When cation-deficient wurtzite ZnO with 6.25% of cation sites vacant to compensate Al on 12.5% of cation sites (zero stress, one Zn39Al6O48 special quasirandom structure (SQS), single-domain) is calculated with r²SCAN+rVV10, the piezoelectric tensor component e33 at fixed internal coordinates is -0.58 C/m2, the internal-relaxation part of the piezoelectric stress coefficient e33 is 1.93 C/m2 and the clamped-ion elastic constant C33 is 314 GPa.

When polar orthorhombic (Pca21) ZrO2 with Y on 6.25% of the cation sites and compensating vacancies on 1.56% of the O sites ((001) film at +3% biaxial strain, one quasi-random Zr30Y2O63 cell, single domain, axis 1 the long one and 3 along the polarization as counted from fluorite) is calculated with r²SCAN+rVV10, the piezoelectric tensor component e33 at fixed internal coordinates is 0.53 C/m2, the internal-relaxation part of the piezoelectric stress coefficient e33 is -2.94 C/m2 and the clamped-ion elastic constant C33 is 386 GPa.